Simulation summary

With r2SCAN ΔSCF on r2SCAN+rVV10 geometries, we obtain for a surface Si atom (bonded to 3 Si, and to Si of the adsorbate; 0.4 Å below the adsorbate-free surface's top heavy atom; one of 2 alike) beside reacted SiCl2 (split into ClSi (on Si) and Cl (on Si)) on clean (100) surface of silicon with p(2×2) ordering of buckled dimers (coverage 0.85 × 10¹⁴ cm⁻²) (remark: its lab check passed, but had no case like this; other products may be lower) a core-level Si 2p3/2 binding energy (from the vacuum level of the adsorbate-free surface, calibrated to one measured line) of 104.52 eV, a core-level Si 2p3/2 binding-energy shift (relative to the substrate's own line) of 0.28 eV, an initial-state part of the Si 2p3/2 shift (relative to the substrate's own line) of 0.41 eV and a final-state (screening) part of the Si 2p3/2 shift (relative to the substrate's own line) of -0.13 eV. With ωB97X-D3(BJ), we obtain for gaseous GaBr3⁺ (doublet, cation of: gallium tribromide) a Hirshfeld charge on the Ga atom of 0.57 e, a least positive Hirshfeld charge on one Br atom of 0.06 e, a most positive Hirshfeld charge on one Br atom of 0.19 e, a Hirshfeld spin population on the Ga atom of 0.01, a lowest Hirshfeld spin population on one Br atom of 0.00 and a highest Hirshfeld spin population on one Br atom of 0.50. Calculations on P21/c HfO$_{2}$ co-doped with 6.25% Y and 6.25% Sc on the cation sublattice, charge-compensated by vacancies on 3.12% of O sites (zero stress, one Hf$_{28}$Y$_{2}$Sc$_{2}$O$_{62}$ special quasirandom structure (SQS)) with r2SCAN+rVV10 yield an effective coordination number of O of 3.4 and a mean bond length of O of 2.127 Å. With DFT-r2SCAN, we obtain for Ge on Si's site in alpha-quartz SiO2 [P3221] (net spin 0 μB at charge 0 and 1 μB at charge -1) (remark: the same atoms are lower as another defect; such energies were too low in their lab check) a vertical photoionization energy (electron release from charge -1) of 3.10 eV and a vertical emission energy if radiative (hole capture at charge -1) of 3.50 eV. With rev-vdW-DF2, we obtain for the reaction 7 Al3Ti(s) + Ti(N(CH3)2)4(g) → 4 AlN(s) + 8 TiC(s) + 17 Al(s) + 12 H2(g) (remark: this method missed its lab check, putting depositions too far uphill) an electronic reaction energy of -10.62 eV, a reaction free energy with each gas at 1 bar (200 °C) of -19.05 eV, a reaction free energy with each gas at 1 bar (300 °C) of -20.24 eV and a reaction free energy with each gas at 1 bar (400 °C) of -21.45 eV. Calculations on an isolated pair of neutral Ti and Ga atoms (lowest electronic state found, spin-unrestricted) with scalar-relativistic r2SCAN yield an expectation value of S² (2 Å apart) of 8.75 and an expectation value of S² (2.2 Å apart) of 8.75. Calculations on the short-circuited CoSi$_{2}$(111)/wz-AlN(0001)/CoSi$_{2}$(111) heterostructure with each electrode terminated by its Si plane (8 cation layers in the film, CoSi$_{2}$ (CaF2 prototype) strained to the film's in-plane lattice, sharp-interface monodomain model) with r2SCAN+rVV10 (remark: the same calculation in HSE06 missed its lab check; an electrode reconstructed) yield an electron barrier (interface that the polarization points away from) of 1.96 eV, an electron barrier (interface that the polarization points toward) of 2.44 eV, a hole barrier (interface that the polarization points away from) of 2.98 eV and a hole barrier (interface that the polarization points toward) of 2.50 eV. Calculations on the SeMoS/SMoSe bilayer of Janus MoSSe in the AbA BcB configuration (sites labeled bottom to top, uppercase for anions, carriers induced equally by top and bottom gates, Fermi-Dirac occupations at 300 K, frozen geometry, potential in the vacuum above minus that below, each extrapolated to midway between the highest and lowest atoms) with r2SCAN+rVV10 (remark: this method missed its lab check) yield an electrostatic potential step with 3×10¹³ holes per cm² of -52.7 mV, an electrostatic potential step with 1×10¹³ holes per cm² of -61.2 mV, an electrostatic potential step with 0.3×10¹³ holes per cm² of -64.6 mV, an electrostatic potential step with no carriers of -66.1 mV, an electrostatic potential step with 0.3×10¹³ electrons per cm² of -48.3 mV and an electrostatic potential step with 1×10¹³ electrons per cm² of -30.8 mV. Calculations on the reaction Ni(iPr-amd)* → Ni(CH3CH(CH3)NC(CH2)NCH(CH3)CH3)* + H* on Si-terminated NiSi2(111) (iPr-amd: N,N'-diisopropylacetamidinate) with harmonic transition-state theory on RPBE//rev-vdW-DF2 (remark: the barrier may be too low, as DFT didn't follow the whole path) yield a log10 of the forward rate constant in s⁻¹ (200 °C) of -3.6, a log10 of the forward rate constant in s⁻¹ (300 °C) of -0.7, a log10 of the forward rate constant in s⁻¹ (400 °C) of 1.2 and a log10 of the backward rate constant in s⁻¹ (300 °C, per site at unit coverages) of 6.9. With r2SCAN+rVV10//rev-vdW-DF2, we obtain for Ni(acac)2 adsorbed on Ni/Si-terminated NiSi(111) precovered with 2.6 Si per nm² (1.54 nm² cell, acac: acetylacetonate) (remark: the same calculation in rev-vdW-DF2 missed its lab check on clean surfaces; it binds differently on the clean surface) a change in adsorption energy from the clean surface (positive if weaker) of 0.48 eV. Calculations on a carbon divacancy (Vac$_\text{C}$–Vac$_\text{C}$) in 4H-silicon carbide (4H polytype, charge -1, spin 1/2, on the quasi-cubic site of C and the quasi-cubic site of C, about C1 symmetry, nucleus: Si with 4 C at 1.88 to 1.89 Å, 3.05 Å from the atom with the most spin) with DFT-HSE06 yield a net spin on the atom (in its Voronoi cell) of 0.018 electrons, a net s spin on the atom (in its PAW sphere) of 0.003 electrons, a net p spin on the atom (in its PAW sphere) of 0.006 electrons and a net d spin on the atom (in its PAW sphere) of 0.003 electrons. With DFT-HSE06, we obtain for Au on the Ge site in zinc-blende Ge$_{0.5}$Si$_{0.5}$ (modeled as ordered, charge state q = -1) (remark: rough, as its electronic state depends on the k-points; the force constants are rough) a stretching force constant between Au and Si (the 4 nearest Si) of 6.9 eV/Å². Calculations on subsurface interstitial O in stepped Ir(211) (O coverage 9.6 atoms/nm² (7 per cell), most weakly bound atom at its most stable site 2.15–4.3 Å below the surface, the rest staying adsorbed) with RPBE on rescaled rev-vdW-DF2 geometries (remark: the same calculation in rev-vdW-DF2 missed its lab check on pure metals) yield an energy relative to O on the surface of 2.96 eV. Calculations on the Σ3 (112) symmetric tilt grain boundary about the [1-10] axis in CsCl-type RuAl, with Cu substituting for Ru (solute concentration per unit boundary area: 1.15 nm⁻²) with r2SCAN + Landauer transport (remark: this method missed its lab check on pure metals' clean boundaries; may not be converged) yield a specific resistance added to the clean boundary's of 0.127 fΩ m², a specific resistance of 0.782 fΩ m², a mean electron reflection probability of 51.6 % and a Landauer conductance per area of 0.6592 ×10¹⁵ S/m². With DFT-HSE06, we obtain for migration of the Li interstitial in boron nitride (BN) [F-43m] (path: the lowest for long-range travel, charge +1) (remark: not checked against measurements) a migration barrier of 1.82 eV, a migration volume (positive if pressure raises the barrier) of 1.0 Å³, a slope of the migration barrier with tensile biaxial strain in the (001) plane of -40 meV/%, a slope of the migration barrier with tensile strain under uniaxial stress along [110] (minimum over orientations) of -75 meV/% and a slope of the migration barrier with tensile strain under uniaxial stress along [110] (maximum over orientations) of 35 meV/%. With rev-vdW-DF2, we obtain for an ordered monolayer of the amine C4H11N (R-NH2 → RNH2*, R = butyl) on (-111) face of bare monoclinic ZrO$_{2}$ (4.51 × 10¹⁴ molecules/cm², 2 per cell) (remark: this kind of calculation missed its lab check; such changes were mostly too negative) a change in work function on coating (the step in the vacuum level, with no band bending) of -2.51 eV. With PBE0-D3(BJ)//ωB97X-D3(BJ), we obtain for the gas-phase dissociative electron attachment e⁻ + GaMe2(OH) → GaMe(OH) + CH3⁻ (remark: not checked against measurements) a thermochemical threshold energy at 0 K of 3.15 eV. Calculations on the reaction HfCp(NMe2)3 → Hf(C5H5)(NMe2)2* + NMe2* (HfCp(NMe2)3 = (cyclopentadienyl)tris(dimethylamido)hafnium) at a full inhibitor layer of octylphosphonic acid (bound by OctPO3H2 → PC8H18O3* + ½ H2; 5.4 per nm²), less one molecule per cell, on bare W(110) (1.48 nm² cell, gas at 10 Pa) with transition-state theory on optB88-vdW//r2SCAN+rVV10 (remark: not checked against measurements; a surface atom is drawn up, over an unknown barrier; from a constrained structure, not a true saddle; the inhibitors move aside, over an unknown barrier; the reference layer relaxed to a lower form; with estimated vibrations) yield a log10 of the rate constant of the reaction from the adsorbed state in s⁻¹ (250 °C) of -79.5. With DD-r2SCAN, we obtain for a N self-interstitial in β-silicon nitride (net magnetization 0 μB (q = +1), 1 μB (q = 0)) a mass-weighted displacement ΔQ between the charge states (+1/0) of 1.12 amu^½ Å and a largest displacement of an atom between the charge states (+1/0) of 0.12 Å. With optB86b-vdW, we obtain for a bilayer of H-MoSTe (S-Mo-Te from the bottom) on MoSe2 in AbA AcA stacking (stacking listed bottom to top, anions in uppercase, layers strained to a common in-plane lattice constant) (remark: not checked against measurements; sensitive to the choice of valence shells) an energy relative to AbA BaB stacking of 73.70 meV per unit cell and an interlayer spacing between the facing atomic planes of 3.652 Å. With DFT-HSE06, we obtain for a Si dangling bond (backed by two Si and one Ge, a centre of the Pb family) near the interface of SiO2 on Si0.75Ge0.25(001) strained to Si (0.9 Å into the Si0.75Ge0.25 from interface 1) (remark: one site in one model) a net spin moment (charge state +1) of 0.00 μB, a length of the Si atom's shortest bond, to Si (charge state +1) of 2.282 Å and an intrinsic atomic orbital (IAO) charge of the Si atom (charge state +1) of 0.16 e. Calculations on the Σ85 (920)[001] symmetric tilt grain boundary in fcc Rh with DFT-r2SCAN (remark: this method missed its lab check) yield a grain boundary energy of 1.651 J/m² and an excess volume per area of 0.34 Å. Calculations on the reaction MoOF5* + H2 → MoHOF4* + HF on amorphous TiO2 with 4.1 OH per nm², carrying the product of O-H* + MoF6 → O-MoF5* + HF (with that O pulled off the surface in the product's settled form) (1.46 nm² slab cell, gas phase at 10 Pa) with transition-state theory on rev-vdW-DF2//r2SCAN+rVV10 (remark: not checked against measurements; one patch of a glass that a learned potential made; the precursor's own reaction is doubtful; the reference surface relaxed to a lower form; the surface rearranged as it relaxed) yield a log10 of the reverse rate constant in s⁻¹ (250 °C) of 9.4, a Arrhenius activation energy of desorption of the gaseous product (250 °C) of 0.36 eV, a log10 of the rate constant of desorption of the gaseous product in s⁻¹ (250 °C) of 12.5 and a log10 of the reaction probability per collision (250 °C) of -17.4. With DD-PBE0 on HSE06 geometries, we obtain for P on the Si site in disilicon dinitride oxide (Si$_{2}$N$_{2}$O) [Cmc2$_{1}$] (charge 0, spin 1/2, about C1 symmetry, nucleus: P with 1 O at 1.69 Å and 3 N at 1.70 to 1.81 Å, part of the defect and with the most spin) (remark: this charge is never the stable one; the isotropic part lacks core polarization) an isotropic ³¹P hyperfine coupling a of 3199 MHz and an axial ³¹P hyperfine coupling b (A∥ = a + 2b) of 128 MHz.